compound & symmetry & theory & distance to the next valence band [eV] \\
\hline
Ba2GaInS5 & Cmc2_1, orthorhombic & r2SCAN+rVV10 & 0.03 \\
BaO6ReSc & P312, trigonal & r2SCAN meta-GGA & 0.22 \\
HfP2S7 & Fddd, orthorhombic & r2SCAN+rVV10 & 0.01 \\
BaO3Pd & P6_3mc, hexagonal & r2SCAN meta-GGA & 0.00 \\